perovskite-type BaZrO3 incorporating 1 In on the Zr sublattice and 1 H in the interstices per 8 formula units, lowest-energy configuration found, zero stress, space group Pm by r²SCAN+rVV10 (remark: not checked against measurements) => mean bond distance around Ba 2.946 angstrom, shortest Ba bond length 2.794 angstrom, effective coordination number of Ba 11.4, maximum atomic displacement of Ba relative to its ideal position 0.11 angstrom, mean bond distance around Zr 2.100 angstrom, shortest Zr bond length 1.963 angstrom